We ran DFT-r2SCAN on V_O + N near the interface of a-HfO2 on a-InGa3Zn2O8 (5.8 Å into the amorphous HfO2 from interface 1) (remark: one site in one model; a metastable level in HSE06; the same calculation in HSE06 missed its lab check) and found that its E(0/-1) − E_V, with E_V of amorphous InGa3Zn2O8 is 1.67 eV.
We ran HISS on an O vacancy near the interface of amorphous Al2O3 on amorphous InGa3Zn2O8 (4.2 Å into the amorphous Al2O3 from interface 1, at a site bonded to 4 Al) (remark: one site in one model; one charge is only metastable; the same calculation in HSE06 missed its lab check) and found that its E(+1/0) − E_V, with E_V of amorphous InGa3Zn2O8 is 3.96 eV.